Calculated properties

Calculations on the reaction AlEt3 → AlEt2* + Et* (AlEt3 = triethylaluminium) at a full inhibitor layer of aniline (bound by aniline → C6H6N* + ½ H2; 2.6 per nm²), less one molecule per cell, on clean (110) facet of Mo (cell footprint 1.54 nm², gas pressure set to 10 Pa) with transition-state theory on rev-vdW-DF2//r²SCAN+rVV10 (remark: not checked against measurements; an unconfirmed saddle; the product can fall back, so it assumes a further step that takes 1 s; with estimated vibrations) yield a log10 of the net rate per site in s⁻¹ at 150 °C, for this reaction in the absence of competing ones of -0.7, a log10 of the net rate per site in s⁻¹ at 250 °C, for this reaction in the absence of competing ones of -0.5 and a log10 of the net rate per site in s⁻¹ at 350 °C, for this reaction in the absence of competing ones of -0.7. With ωB97M-V/C-PCM//B3LYP-D4 with no outer waters and a literature proton hydration energy, we obtain for the acid ionization C5H10NO4⁺(aq) ⇌ H⁺(aq) + C5H9NO4(aq) (ligand, in any protonation state: L-glutamate) (remark: the same calculation in ωB97M-V/SMD missed its lab check) an ionisation constant pKa at 25 °C of 1.0. With rev-vdW-DF2, we obtain for Cl in place of one Si atom 3.1 Å below the Ni-terminated δ-Ni2Si(100) surface (axes b < a < c) (remark: this method missed its lab check on pure metals; reference state: metastable, as a structure with a displaced host atom lies lower) an impurity segregation energy, E(this site) − E(same site type 3.5 Å deep) of 0.18 eV. Calculations on the reaction CH2CHCC* → CHCHCC* + H* on Cu(111) with rev-vdW-DF2 (remark: this method missed its lab check) yield a forward barrier E_a,fwd, referenced to the adsorbed reactant of 1.24 eV. With r²SCAN+rVV10, we obtain for La-doped rocksalt Al0.75Sc0.25N with 8.33% of the cation sites substituted (fully relaxed, single Al32Sc12La4N48 SQS) a N effective coordination number of 4.7 and a mean bond distance of N to its bonded neighbours of 2.059 Å. Calculations on the reaction MoCl5 → MoCl4* + Cl* at a full inhibitor layer of ethanol (bound by EtOH + OH* → C2H5O* + H2O; 5.4 per nm²), less one molecule per cell, on amorphous Al2O3 with 7.2 OH per 100 Å² of surface (cell footprint 1.11 nm², gas pressure set to 10 Pa) with transition-state theory on HSE06-D3(BJ)//r²SCAN+rVV10 (remark: not checked against measurements; a surface atom is drawn up, over an unknown barrier; from a constrained structure, not a true saddle; one patch of a glass that a learned potential made; the product can fall back, so it assumes a further step that takes 1 s; the slab has a lower form; the true top may be higher; with estimated vibrations) yield a log10 of the net rate per site in s⁻¹ at 250 °C, for this reaction in the absence of competing ones of -14.4, a log10 of the net rate per site in s⁻¹ at 400 °C, for this reaction in the absence of competing ones of -13.8 and a log10 of the net rate per site in s⁻¹ at 550 °C, for this reaction in the absence of competing ones of -13.8. Calculations on parkerite-type Bi2Pd3Se2 (r2SCAN-optimized geometry, lattice parameters a > b > c) with HSE06 + Boltzmann transport with a constant mean free path (remark: not checked against measurements) yield a transverse orbital magnetoresistance Δρ/ρ at Bλ = 100 T nm (averaged over three axes) of 1.5 %, a transverse orbital magnetoresistance Δρ/ρ at Bλ = 1000 T nm (averaged over three axes) of 45 %, a longitudinal orbital MR ratio [ρ(B) − ρ(0)]/ρ(0) at Bℓ = 100 T nm, three-axis mean of 0.81 % and a longitudinal orbital MR ratio [ρ(B) − ρ(0)]/ρ(0) at Bℓ = 1000 T nm, three-axis mean of 18 %. Calculations on the Σ11 (113)[1-10] symmetric tilt grain boundary in rock-salt TaC with PBEsol + Landauer transport (remark: the same calculation in r2SCAN missed its lab check on pure metals' clean boundaries) yield a RA of 0.910 fΩ m², an average electron reflection coefficient of 49.2 % and a Landauer conductance per unit area of 0.5410 ×10¹⁵ S/m². With r²SCAN, we obtain for Co substituting for Al at the (111) coherent twin boundary in scandium trialuminide (Al3Sc) [Pm-3m, cubic] a local magnetic moment on Co in the site adjacent to the fault plane of 1.41 Bohr magnetons and a μ(Co) far from the fault of 1.53 Bohr magnetons. Calculations on the decomposition step of surface-bound cyclic CCHCH2CH2CHCH to cyclic CCHCH2CHCHCH plus adsorbed H on Co(0001) with r²SCAN+rVV10//rev-vdW-DF2 (remark: the same calculation in rev-vdW-DF2 missed its lab check) yield a forward barrier E_a,fwd, referenced to the adsorbed reactant of 0.33 eV. With harmonic transition-state theory on r²SCAN+rVV10//rev-vdW-DF2, we obtain for the reaction cyclo[CCHCH(O)CH2CH2CH]* + O* → cyclo[CCCH2CH2CH(O)CH]* + OH* on Ru(0001) (remark: the same calculation in rev-vdW-DF2 missed its lab check on barriers) a log10 of the forward reaction rate per site in s⁻¹ at unit coverages and 200 °C of -1.4, a log10 of the forward reaction rate per site in s⁻¹ at unit coverages and 300 °C of 1.1, a log10 of the forward reaction rate per site in s⁻¹ at unit coverages and 400 °C of 2.9 and a common logarithm of the rate constant of the back reaction in s⁻¹ per site, at 300 °C and unit coverages of 4.5. With HSE06-D3(BJ)//r²SCAN+rVV10, we obtain for the reaction CH3O3S* + H* → MeSO3H at a full inhibitor layer of methanesulfonic acid (bound by MeSO3H + OH* → CH3SO3* + H2O; 4.2 per nm²) on amorphous HfO2 with 6.7 OH per 100 Å² of surface (simulation cell cross-section 1.19 nm²) (remark: r2SCAN+rVV10 missed its lab check on layers' densities and losses; a higher saddle may lie on the way; one patch of a glass that a learned potential made) an activation barrier of 1.30 eV. Calculations on the gas-phase reaction Cd(NMe2)2 → Cd(NMe2) + NMe2 with ωB97M-V//PBE0-D3(BJ) (remark: not checked against measurements) yield a bond dissociation enthalpy, ΔH_298 of 220.7 kJ/mol, a reaction Gibbs free energy at 298 K and 1 bar of 164 kJ/mol, a reaction Gibbs free energy at 500 K and 1 bar of 123 kJ/mol and a reaction Gibbs free energy at 700 K and 1 bar of 83 kJ/mol. With RPBE//rev-vdW-DF2, we obtain for CFO adsorbed on Rh(211) (remark: the same calculation in rev-vdW-DF2 missed its lab check) a formation energy relative to H2O(g), CH4(g), HF(g) and H2(g) of 1.93 eV. With r²SCAN on HSE06 geometries, we obtain for an interstitial platinum atom in quartz (silica) [P3221, trigonal] (charge +1, spin 1/2, about C2 symmetry, nucleus: Si with 4 O at 1.59 to 1.67 Å, 2.78 Å from the atom with the most spin, mean of 2 alike) a Voronoi atomic spin population ρ of -0.001 electrons. With rev-vdW-DF2 with HSE06 band edges, we obtain for an interstitial oxygen atom in alpha-germanium selenide [Pnma, orthorhombic] (chemical potentials referenced to the elemental phases) (remark: a lower state may be missing; not checked against measurements) a ΔH_f (E_F = E_VBM + E_g/2) of -1.28 eV and an equilibrium charge state for a mid-gap Fermi level of 0.00 e. With ωB97M-V/SMD//B3LYP-D4, we obtain for the aqueous cleavage of the Si-O bond of Si(CH=CH2)(OH)2-OSiH3 (a cluster model of a low-k film or a silane's monolayer) by acid hydrolysis with H3O⁺ (adduct-free direct alternative to the lowest reaction path identified, at 1 M etchant with 3 more explicit waters) (remark: this method missed its lab check; probably too high, as the hydronium must stay beside the bond) a Gibbs free energy of activation ΔG‡ at 25 °C for the greatest climb from the reactants or any previously reached minimum of 100.3 kJ/mol. Calculations on the etch step CH3Cl(g) → CH3 (on 1 N) + Cl (on 1 Si) (CH3Cl breaking its C-Cl bond) on bare β-Si3N4(0001) (1.50 nm² cell) with r²SCAN+rVV10 (remark: not checked against measurements; the surface is metastable, as it has a lower form) yield a reaction barrier with respect to the adsorbed reactant of 0.93 eV, an E_TS − E_separated reactants of -0.24 eV and a backward reaction barrier of 2.47 eV. With DD-PBE0, we obtain for the N_O defect in a-Ga-Zn-O (Ga/Zn = 2/1) (O site originally coordinated by two Ga (1.82, 1.84 Å) and one Zn (1.95 Å), Fermi level at the CBM, referenced to ½N2 and ½O2) (remark: a learned potential made the glass; not checked against measurements, and a related check on crystals missed; one site in one model) an E^f (q = +1) of 6.77 eV and an E^f (q = -1) of 3.05 eV. Calculations on the gas-phase dissociative ionization e⁻ + NiH(acac) → NiH + acac⁺ (rearranged) + 2 e⁻ (acac: acetylacetonato) with ωB97M-V//ωB97X-D3(BJ) (remark: not checked against measurements) yield an E_th (thermochemical, 0 K) of 11.73 eV. With PBEsol on HSE06 geometries, we obtain for Al on Si's site in 4H-SiC [P63mc] (4H polytype, charge 0, spin 1/2, on the hexagonal site of Si, about C1 symmetry, nucleus: Si with 4 C at 1.86 to 1.90 Å, 4.83 Å from the atom with the most spin) (remark: the cell is far too small for this state; sensitive to the k-mesh; the isotropic part lacks core polarization) a ²⁹Si a_iso of 4.78 MHz and an A_dip(²⁹Si) (A∥ = A_iso + 2A_dip) of -1.16 MHz. With r²SCAN + transition-state theory with a kT/h prefactor, we obtain for oxygen vacancy near the a-ZrO2/a-SiO2 interface (1.2 Å into the amorphous ZrO2 from interface 1, total charge +1, reaction: H in the O vacancy → the vacancy + H on a nearby anion) (remark: one path at one site in one model; an end point may not be fully relaxed; may include a change elsewhere in the stack; more than one step, with one saddle converged; the path dips below its start; not checked against measurements) a log10 of the forward rate constant (s⁻¹) from the ZPE-corrected barrier at 125 °C of -19.0 and a log10 of the forward rate constant (s⁻¹) from the ZPE-corrected barrier at 400 °C of -5.7. With r²SCAN+rVV10 with PBEsol's Born charges and ε∞, we obtain for the perovskite compound BaSnO3 ((110) film at +2% biaxial strain, space group Cmmm, pseudocubic axes a ≤ b, single domain at 0 K and fixed strain) (remark: not checked against measurements) a large-signal ε_r (E ⊥ film plane, ±1 MV/cm) of 18.1, a P_ind normal to the film (E = 1 MV/cm) of 1.51 μC cm⁻² and an out-of-plane energy storage density at 1 MV/cm of 0.76 J/cm³. With HSE06 (partly with r²SCAN force constants) + T-matrix and Boltzmann transport, we obtain for a substitutional silicon impurity at the zinc site in wurtzite zinc oxide (charge +2, defect conc. 1E20 cm-3, w/o free-carrier scattering) (remark: the same calculation in r2SCAN missed its lab check on dopants that give free carriers; the defect's scattering is probably a little low; the longest shear waves are probably too slow) an average phonon-defect scattering rate at 0.5 THz due to force-constant changes only of 0.014 ns⁻¹ and an average phonon-defect scattering rate at 1 THz due to force-constant changes only of 0.24 ns⁻¹. With HSE06 (relaxed in HSE06), we obtain for O_i defect in amorphous In-Ga-Zn oxide, cation ratio In:Ga:Zn = 10:1:1 (site that forms a peroxide in charge state 0, with one O bonded to In at 2.12 Å and Ga at 2.15 Å and the other to In at 2.17 and 2.18 Å) (remark: a learned potential made the glass; not checked against measurements, and a related check on crystals missed; the RPA puts such levels lower in energy; one site in one model) an E_c − ε(2-/0) of 0.67 eV. Calculations on a slab model of the orthorhombic Pca21 Hf0.5Zr0.5O2 (001) surface (free-standing, 6 cation layers) (polar axis c, Hf and Zr in alternate planes, in-plane lattice relaxed, with areas as cut, with 1 × (OH⁻ added on the positive face and H⁺ added on the negative face) per 26 Å² cell) with one-shot HSE06 on r²SCAN+rVV10 orbitals and geometries (remark: this method missed its lab check; sensitive to the arrangement of H; the k-mesh can miss a band edge) yield an IP (bulk VBM, P⁺ surface) of 7.56 eV and an ionization energy from the bulk VBM at the negative polar surface of 7.37 eV. Calculations on the aqueous oxidation of the Ge-Si bond of Ge(GeH3)(SiH3)(OH)-SiH3 (a cluster model of SiGe) by HO2⁻ (3 further explicit waters, etchant at 1 mol/L, multistep oxidation) with r²SCAN-D4/SMD//B3LYP-D4 (remark: this method missed its lab check; ωB97M-V's barriers for Ge and SiGe are far above those from measured etch rates) yield a Gibbs free energy of activation ΔG‡ at 25 °C for the greatest climb from the reactants or any previously reached minimum of 20.5 kJ/mol and a log10 k (Eyring, per bond, k in s⁻¹, 25 °C, 1 M etchant) of 9.2. Calculations on Au on Si's site next to N on Si's site in diamond cubic Si [Fd-3m] (charge +1, spin 1/2, about C1 symmetry, nucleus: Si with 4 Si at 2.35 to 2.39 Å, 5.97 Å from the atom with the most spin) with PBEsol on HSE06 geometries yield a Voronoi atomic spin population ρ of 0.022 electrons. With PBEsol + Boltzmann transport with a constant relaxation time, we obtain for SrNi2Ge [P63/mmc] (r2SCAN structure) (remark: the same calculation in r2SCAN missed its lab check on Hall coefficients for a constant mean free path; so anisotropic that a polycrystal's value can lie far from the mean) a weak-field ordinary Hall coefficient at 295 K with the magnetic field along the a axis of -0.497 ×10⁻¹⁰ m³/C, a low-field ordinary Hall coefficient R_H at 295 K for B ∥ c of 0.861 ×10⁻¹⁰ m³/C and an orientationally averaged weak-field ordinary Hall coefficient at 295 K of -0.044 ×10⁻¹⁰ m³/C. Calculations on the gas-phase dissociative ionization e⁻ + B(OH) → B⁺ + OH + 2 e⁻ with CCSD(T)//ωB97X-D3(BJ) (remark: not checked against measurements) yield an E_th (thermochemical, 0 K) of 14.91 eV. Calculations on a shorted capacitor of wurtzite GaN (0001) between Ti-ended TiC(111) electrodes (8 cation planes thick, rock-salt TiC strained to fit the film, abrupt single-domain model) with RPBE on r²SCAN+rVV10 geometries (remark: the same calculation in r2SCAN+rVV10 missed its lab check; a band edge is near the Fermi level in r2SCAN+rVV10, so carriers may spill into the film; includes any change in the interface's bonding) yield a Δφ_Bn on switching P from pointing toward the electrode to pointing away from it of -0.84 eV. Calculations on the displacement of one H2O from [Ni(H2O)6]²⁺(aq) by S2O3²⁻(aq) to form [Ni(S2O3)(H2O)5](aq) (ligand, in any protonation state: thiosulfate) with ωB97M-V/C-PCM//B3LYP-D4 with no outer waters (remark: the same calculation in ωB97M-V/SMD missed its lab check) yield a log10 K_assoc at T = 25 °C of 15.0.